Calculated properties

formula  symmetry  method  energy of formation [eV/atom]
tetragonal Li₂CuTaSe₄  P-42m, no. 111  HSE06  -1.00
triclinic K₂Cu₃(SeO₃)₄  P-1, no. 2  r²SCAN  -1.01
orthorhombic YBiAl₂O₆  Pmn2₁, no. 31  r²SCAN  -2.93
monoclinic ordered Sc₀.₁₂₅Al₀.₈₇₅N  Cm, no. 8  r²SCAN  -1.61